Formula & Space group & Method & Result \\
\hline
KC4O3SF9 & P-1, triclinic & r²SCAN+rVV10 & elastic constant (C24) -1.6 GPa; elastic constant (C25) 1.2 GPa; elastic constant (C26) -2.6 GPa; elastic constant (C34) 2.8 GPa; elastic constant (C35) -0.3 GPa; elastic constant (C36) 2.4 GPa \\
LiTlUS3 & Cmcm, orthorhombic & DFT (r2SCAN) & calculated band gap 0.48 eV \\
CaNi2Si & Cmcm, orthorhombic & DFT (r2SCAN) & nearest neighbours (Ni–Si) 2.28 Å; nearest neighbours (Ca–Si) 2.95 Å \\
Ca4P6N12S & I-43m & DFT (r2SCAN) & field gradient Vzz (Ca) -0.73 ×10²¹ V/m²; field gradient's asymmetry (Ca) 0.00; quadrupole coupling size (Ca) 0.722 MHz; highest NQR line (Ca) 0.155 MHz; field gradient Vzz (P) -1.11 ×10²¹ V/m²; field gradient's asymmetry (P) 0.00 \\
Mg8Ga3Ge2 & Cmmm, orthorhombic & DFT (r2SCAN) & colour CIELAB (L*) 81; colour CIELAB (a*) -1; colour CIELAB (b*) -2; colour CIELAB (C*) 3 \\
phosphorus(V) oxide & P41212, tetragonal & r²SCAN shifted to the HSE06 gap & onset of direct absorption at 1 per μm 7.58 eV; calculated onset above band gap 1.26 eV; onset of direct absorption at 10 per μm 8.42 eV; direct absorption at 589 nm 0.00 per μm; efficiency of an ideal solar cell 0.5 μm thick by direct absorption 0.0 % \\
CsHg2MnBr8 & P-1, triclinic & r²SCAN+U+rVV10 & nearest neighbours (Mn–Br) 2.42 Å; nearest neighbours (Hg–Br) 2.57 Å; nearest neighbours (Cs–Br) 3.74 Å \\
C6H6ClN5 & P21, monoclinic & r²SCAN+rVV10 & elastic constant (C11) 24.3 GPa; elastic constant (C12) 18.7 GPa; elastic constant (C13) 19.6 GPa; elastic constant (C22) 32.3 GPa; elastic constant (C23) 11.8 GPa; elastic constant (C33) 23.0 GPa \\